Computed values

According to PBE, neutral V_Ca in hexagonal CaLaSn (space group P6₃/mmc, #194) (calculated in a cell of 36 atoms) has a mean radial shift ⟨Δr⟩ of the defect's first neighbours (negative if inward) of -0.192 Å and a maximum host-atom displacement Δr_max of 0.387 Å.

At the SevenNet-0 (machine-learned potential) level, orthorhombic ordered Sn₀.₅Si₀.₅O₂ (space group C222₁, #20) shows a V/N of 17.8 A^3/atom.

At the MS2 level, the (10-10) surface of MgTe (space group P6422) (10.3 Å film) shows an electron affinity (EA) of 3.56 eV.

At the HSE06 level, triclinic Gd₄Lu₃ScO₁₂ (space group P1̄, #2) shows a computed bandgap energy of 6.01 eV.

According to LDA, a (0001) film of Ru (about 13 Å thick, with Pt for the outermost Ru) has an electron work function of 5.83 eV.

According to RPBE, cubic ordered Zn₀.₂₅Hg₀.₇₅Te (space group P4̄3m, #215) has a V/N of 36.5 A^3/atom.

At the r²SCAN+D3(BJ) level, 1T-NbS₂ shows a V/N of 19.3 A^3/atom.

At the MACE-MPA-0 (machine-learned potential) level, Sn_Bi in hexagonal BiTaS₄ (space group P6̄m2, #187) (substituted fraction x = 1/4) (remark: doubtful: it includes the strain energy of another functional's geometry) shows a substitution energy of -0.97 eV.